Calculated properties

Formula & Symmetry & System & Functional & Remark & Result & measured \\
\hline
rutile TiO2 with 1 In for Ti and 1 F for O in 8 formula units & - & lowest arrangement found, stress-free, space group Cm, the ideal rutile cell's axes a ≤ b & DFT (PBEsol) & not checked against measurements & a-axis length 4.648 Å; lattice constant b 4.648 Å; length of lattice vector c 2.993 Å; volume per formula unit 32.32 Å³; greatest deviation of any interaxial angle from 90° 1.6 deg & - \\
Pca2₁ ZrO2 with 12.5% Y on cation sites, compensated by vacancies on 3.12% of O sites & - & (111) film, equibiaxial strain +2%, one SQS realization, cell contents Zr28Y4O62 & r²SCAN+rVV10 & not checked against measurements; the polar phase is strongly distorted; a more distorted form of the stress-free polar phase is lower & cell length a 5.317 Å; b 5.148 Å; unit-cell dimension along the c axis 5.182 Å & - \\
Cd-doped layered hexagonal ZnO (4.17% of cation sites, layers held flat) & - & stress-free, Zn46Cd2O48 SQS supercell, one configuration & DFT (r2SCAN) & not checked against measurements & cell length a 3.435 Å; unit-cell dimension along the c axis 4.492 Å & - \\
w-AlN with 6.25% Hf and 2.08% compensating vacancies on the cation sublattice & - & (0001) film, equibiaxial strain -1%, one SQS realization, cell contents Al44Hf3N48 & DFT (LDA) & not checked against measurements & cell length a 3.091 Å; unit-cell dimension along the c axis 4.997 Å & - \\
wurtzite AlN alloyed with Mg and Ti at 4.17% and 4.17% of the cation sites, respectively & - & stress-free, Al44Mg2Ti2N48 SQS supercell, one configuration & DFT (r2SCAN) & not checked against measurements & cell length a 3.127 Å; unit-cell dimension along the c axis 4.988 Å & - \\
perovskite SrTiO3 with 1 Ti replaced by Zr in a supercell of 4 formula units & - & film orientation: (001), biaxial strain: -2%, SG: P4, axes: pseudocubic, a ≤ b & DFT (PBEsol) & not checked against measurements; for one orientation of the dopants & a-axis length 3.868 Å; lattice constant b 3.868 Å; length of lattice vector c 4.040 Å; volume per formula unit 60.46 Å³; average cation–anion–cation bond angle between linked octahedra 167.3 deg & - \\
Pca2₁ ZrO2 with 9.38% Ni on cation sites, compensated by vacancies on 4.69% of O sites & - & stress-free, Zr29Ni3O61 SQS supercell, one configuration & DFT (PBEsol) & not checked against measurements & cell length a 5.204 Å; b 5.060 Å; unit-cell dimension along the c axis 5.073 Å & - \\
P-doped wurtzite Al0.67Sc0.33N (2.08% anion substitution) & - & stress-free, Al32Sc16PN47 SQS supercell, one configuration & DFT (LDA) & not checked against measurements & cell length a 3.263 Å; unit-cell dimension along the c axis 4.930 Å & - \\
TiO2 (rutile) & - & commensurately strained (111) film on MoO2, C2/c structure, indexed on the ideal rutile cell with a ≤ b & DFT (LDA) & not checked against measurements & a-axis length 4.689 Å; lattice constant b 4.689 Å; length of lattice vector c 2.895 Å; volume per formula unit 31.77 Å³; greatest deviation of any interaxial angle from 90° 3.1 deg & - \\
wurtzite AlN alloyed with Zn and Zr at 16.7% and 16.7% of the cation sites, respectively & - & (0001) film, equibiaxial strain +3%, one SQS realization, cell contents Al32Zn8Zr8N48 & DFT (r2SCAN) & not checked against measurements & cell length a 3.322 Å; unit-cell dimension along the c axis 4.925 Å & - \\
YRe2 & P63/mmc & - & DFT (r2SCAN) & - & cell length a 5.403 Å; length of lattice vector c 8.814 Å & a = 5.396, c = 8.819 Å (MgZn2 type (C14)) \\
silicon-doped zinc blende Al0.67Sc0.33N, 6.25% of cation sites, with vacancy compensation on 2.08% of cation sites & - & stress-free, Al28Sc16Si3N48 SQS supercell, one configuration & DFT (LDA) & not checked against measurements & cell length a 4.488 Å & - \\